First-principles data

According to r2SCAN ΔSCF on r2SCAN+rVV10 geometries, a Br atom (in AlBr2; bonded to Al; accepting an H bond from O; one of 2 alike) of the adsorbed product of the step O-H* + AlBr3 → O-AlBr2* + HBr on hydroxylated alpha-phase Al2O3 (0001) with 15.3 × 10¹⁴ bridging OH groups per cm² (coverage 0.73 × 10¹⁴ cm⁻²) (remark: not checked against measurements; the product may have lower forms) has a Br 3d5/2 binding energy shift relative to Br bonded to Al in gas-phase AlBr3 of -3.89 eV, a ΔBE_initial(Br 3d5/2) vs. Br bonded to Al in AlBr3(g) of -2.90 eV and a Br 3d5/2 BE shift due to final-state effects, referenced to Br bound to Al in AlBr3 vapor of -0.99 eV. At the PBEsol ΔSCF on r2SCAN+rVV10 geometries level, a Br atom (bonded to Hf of the surface; accepting 3 H bonds from O) of reacted HBr (split into Br (on Hf) and H (on O)) on hydroxylated monoclinic HfO2(001), with 7.6 bridging OH per nm² (coverage 0.95 per nm²) (remark: not checked against measurements; other products may be lower) shows a Br 3d5/2 binding energy shift relative to Br bonded to H in gas-phase HBr of -3.79 eV. At the PBEsol ΔSCF on r2SCAN+rVV10 geometries level, a Br atom (no bond to the surface; accepting 2 H bonds from O) of reacted HBr (split into Br (with no bond to the surface) and H (on O)) on hydroxylated (001) surface of anatase TiO2 with 4.7 terminal OH groups per nm² (coverage 0.78 × 10¹⁴ cm⁻²) (remark: not checked against measurements; the real surface's full reconstruction is left out; other products may be lower) shows a Br 3d5/2 binding energy shift relative to Br bonded to H in gas-phase HBr of -4.44 eV. According to PBEsol ΔSCF on r2SCAN+rVV10 geometries, a Br atom (bonded to Ta; Br-Ta 2.40 Å) of intact adsorbed TaBr5 on low-cristobalite SiO2 (101) facet terminated by single silanols at 4.9/nm² (coverage 0.61 × 10¹⁴ cm⁻²) (remark: not checked against measurements) has a Br 3d5/2 CLS relative to gas-phase TaBr5 (Br bonded to Ta, averaged over 5 atoms) of -0.73 eV.